The point defect Sn_Pb (8-fold site) in orthorhombic lead(II) zirconate (1-in-8 replacement) was studied in r2SCAN+rVV10, where its substitution energy equals 0.30 eV.

Within DFT-r2SCAN, the point defect C_B (next to 2 B) in RhW3B3 (space group Cmcm) (1-in-18 replacement) is found to have a substitution energy of 2.53 eV.

The point defect Sc_Mg in Mo3MgS4 (space group P-1) (1-in-4 replacement) was studied in r2SCAN+D3(BJ), where its substitution energy equals -0.53 eV.

The point defect Pd_Al (site 1 of 2) in D022 vanadium trialuminide (space group I4/mmm) (1-in-27 replacement) was studied in DFT-r2SCAN, where its substitution energy equals 0.37 eV.

Sn substituting for In (next to 2 As and 2 P) in InGa3P2As2 (space group Pmm2) (1 in 4) was studied in WC (remark: doubtful: it includes the strain energy of another functional's geometry), where its substitution energy equals 1.00 eV.

The point defect S_O (6-fold site) in orthorhombic lanthanum copper oxide (1-in-16 replacement) was studied in MACE-MPA-0 (machine-learned potential), where its substitution energy equals 3.16 eV.

Within DFT-r2SCAN, the point defect Ag_Ir (6-fold site) in Ir7Mn4Ge6 (space group Im-3m) (1-in-14 replacement) (remark: not the ground state) is found to have a substitution energy of 2.52 eV.

The point defect As_Si (site 5 of 8) in GeSi4C2 (space group Cm) (1-in-24 replacement) was studied in r2SCAN+SOC (remark: doubtful: it includes the strain energy of another functional's geometry), where its substitution energy equals 0.10 eV.

The point defect Ti_Mn (8-fold site) in Fe5MnGe3 (space group P-31m) (1-in-4 replacement) was studied in DFT-PBEsol (remark: doubtful), where its substitution energy equals -0.45 eV.

The point defect Pb_Ga in GaAgSc2 (space group Fm-3m) (1-in-8 replacement) was studied in rMS-RPBEl (remark: doubtful: it includes the strain energy of another functional's geometry), where its substitution energy equals 0.42 eV.

Si substituting for Ge (site 2 of 3) in Sn2Ge3 (space group C2/m) (1 in 18) was studied in DFT-PBEsol, where its substitution energy equals 0.19 eV.

Within PET-OMat-S (machine-learned potential), the point defect Si_Al in antiperovskite AlSm3C (1-in-8 replacement) is found to have a substitution energy of -0.47 eV.

Within r2SCAN+rVV10+SOC, the point defect Al_Si in orthorhombic Pt3Si (1-in-8 replacement) (remark: doubtful: it includes the strain energy of another functional's geometry) is found to have a substitution energy of -0.61 eV.

Within DFT-PBEsol, Pb substituting for Ge in LaIr2GeP (space group Cmme) (1 in 6) is found to have a substitution energy of 1.96 eV.

Within PET-OMat-S (machine-learned potential), Fe substituting for Co in TaMnCoGa (space group F-43m) (1 in 8) is found to have a substitution energy of 0.09 eV.

Hf substituting for Zr (5-fold site) in Zr4N3 (space group P-1) (1 in 16) was studied in DFT-PBEsol, where its substitution energy equals 0.08 eV.

The point defect Zr_Hf (15-fold site) in Hf3Se (space group Cmcm) (1-in-18 replacement) was studied in MACE-MPA-0 (machine-learned potential), where its substitution energy equals -0.19 eV.

Nb substituting for Mo (site 6 of 7) in Ti3Mo13 (space group Amm2) (1 in 26) was studied in r2SCAN+D3(BJ)-ATM, where its substitution energy equals 0.02 eV.

Within r2SCAN+D3(BJ)-ATM, the point defect Cl_O (site 2 of 4) in SnTi3O8 (space group P2) (1-in-32 replacement) (remark: doubtful: it includes the strain energy of another functional's geometry) is found to have a substitution energy of 3.59 eV.

Li substituting for Cu (6-fold site) in Ni3Cu3S8 (space group R-3m) (1 in 6) was studied in optPBE-vdW (remark: doubtful: it includes the strain energy of another functional's geometry), where its substitution energy equals -1.04 eV.

Within MS-PBEl, the point defect I_Se in Ga2AgLiSe4 (space group I-4) (1-in-20 replacement) (remark: doubtful: it includes the strain energy of another functional's geometry) is found to have a substitution energy of 1.75 eV.

Within rev-vdW-DF2, the point defect As_S (site 2 of 4) in MoW2SnS8 (space group P-6m2) (1-in-24 replacement) (remark: doubtful: it includes the strain energy of another functional's geometry) is found to have a substitution energy of 1.97 eV.

Within DFT (LDA), In substituting for Cd in CdSnAsSb (space group R3m) (1 in 7) (remark: doubtful: it includes the strain energy of another functional's geometry) is found to have a substitution energy of -0.15 eV.

The point defect Co_Cu in stannite copper cadmium tin sulphide (1-in-8 replacement) was studied in DFT-PBEsol, where its substitution energy equals 0.85 eV.